Computed values

one Sn atom on a suspended graphene membrane with two adjacent carbon atoms missing by rev-vdW-DF2 on r²SCAN+rVV10 geometries (remark: not checked against measurements; a trap on the path costs more to leave; the highest hop lies on one face, not in the crossing; leaving the opening costs more) -> barrier to pass through the sheet from where it lands 0.42 eV
isolated Cu adatom on Co(0001) with 25% Ir in the top layer by RPBE (remark: not checked against measurements; the added element's arrangement is assumed) -> hopping diffusion barrier in the easiest direction 0.082 eV
CH3CH(CH2)NCH on Al/Co-terminated CoAl(110) by rev-vdW-DF2 -> net Bader charge on the adsorbate -1.53 e, work function change on adsorption (one adsorbate per 0.91 nm²) -0.84 eV, highest harmonic wavenumber of the adsorbate 3019 cm-1
gas-phase dissociative ionization e⁻ + TiCl3(NHMe) → TiCl3⁺ + NHMe + 2 e⁻ by CCSD(T)//ωB97X-D3(BJ) (remark: not checked against measurements; some of this molecule's thresholds have a large triples correction) -> thermochemical threshold energy at 0 K 12.35 eV
bare Mo(110) surface, reaction [C5H4N]* + Mo(cht)(CO)3 → [C5H4N]Mo(cht)(CO)2* + CO (Mo(cht)(CO)3 = tricarbonyl(cycloheptatriene)molybdenum) at a full inhibitor layer of pyridine (bound by pyridine → C5H4N* + ½ H2; 4.6 per nm²), lateral cell area 1.54 nm², under 10 Pa of gas by transition-state theory on rev-vdW-DF2//r²SCAN+rVV10 (remark: not checked against measurements; a higher saddle may lie on the way; a spectator ligand has slipped on or left its metal; from a constrained structure, not a true saddle; with estimated vibrations) -> log10 of the net rate per site in s⁻¹, ignoring competing reactions (150 °C) -50.6, log10 of the net rate per site in s⁻¹, ignoring competing reactions (250 °C) -41.7, log10 of the net rate per site in s⁻¹, ignoring competing reactions (350 °C) -35.5
monoclinic (P21/c) HfO2 with La on 6.25% of the cation sites and Nb on 6.25% of the cation sites, clamped to the polar phase's (001) plane at +2% biaxial strain, in its own lowest orientation, one quasi-random Hf28La2Nb2O64 cell by r²SCAN (remark: not checked against measurements) -> shortest edge of the pseudocubic cell 5.159 Å, middle edge of the pseudocubic cell 5.172 Å, longest edge of the pseudocubic cell 5.382 Å
Cl-substituted hydroxylated β-Ga2O3(010) (5.8 OH/nm² replaced, out of 5.8 terminal and 5.8 bridging OH/nm²), periodic surface cell, 1.37 nm² in area by r²SCAN+rVV10 -> number of broken back bonds in the cell 0.0
neutral P atom interacting with a neutral Mo atom in vacuum, most stable electronic state found by scalar-relativistic r²SCAN -> highest occupied orbital energy (1.1 Å apart) -3.49 eV, highest occupied orbital energy (1.2 Å apart) -3.23 eV, highest occupied orbital energy (1.3 Å apart) -3.70 eV, highest occupied orbital energy (1.4 Å apart) -4.00 eV, highest occupied orbital energy (1.5 Å apart) -4.31 eV, highest occupied orbital energy (1.6 Å apart) -4.55 eV
a Ge dangling bond (backed by two Ge and one O) near the interface of SiO2 on Ge(001), 0.6 Å into the Ge from interface 1, total charge 0, reaction: Ge• + H2 → Ge-H + H by LC-ωPBE (remark: one path at one site in one model; the released atom ends up bonded, not free; not checked against measurements) -> energy of the initial state relative to the neutral dangling bond alone and H2 in the gas 0.12 eV, energy of the transition state relative to the neutral dangling bond alone and H2 in the gas 1.32 eV, reaction energy from separated reactants to separated products 1.15 eV
rearranged OH-terminated amorphous SiO2 after adsorption of 2.8 HCl/nm², removal of one surface atom as H2O(g), periodic surface cell, 1.45 nm² in area by HSE06//r²SCAN+rVV10 (remark: not checked against measurements; a rebuilt layer, which a real surface needn't reach; an upper bound; one patch of a glass that a learned potential made) -> removal energy (at the easiest site found, with any ligands taken from the surface) 0.84 eV
wurtzite GaN (space group P63mc), interstitial B, in the lowest form on its migration path by PBEsol (remark: a rival form or path lies close; not checked against measurements) -> lowest principal value of the elastic dipole (positive if it expands the crystal) (charge +1, Fermi level at the valence band top) 10.7 eV, middle principal value of the elastic dipole (positive if it expands the crystal) (charge +1, Fermi level at the valence band top) 14.9 eV, highest principal value of the elastic dipole (positive if it expands the crystal) (charge +1, Fermi level at the valence band top) 23.7 eV
amorphous Ta2O5 surface with an OH density of 4.7 nm⁻², reaction O-H* + MoO2Cl2 → O-MoOCl2(OH)* at a full inhibitor layer of bis(dimethylamino)dimethylsilane (bound by SiMe2(NMe2)2 + H* → SiC4H12N* + C2H7N; 3.1 per nm²), less one molecule per cell,, lateral cell area 1.27 nm², under 10 Pa of gas by transition-state theory on rev-vdW-DF2//r²SCAN+rVV10 (remark: not checked against measurements; one patch of a glass that a learned potential made; other bonds change too; the slab has a lower form; with estimated vibrations) -> log10 of the rate constant of the reaction from the adsorbed state in s⁻¹ (400 °C) 7.1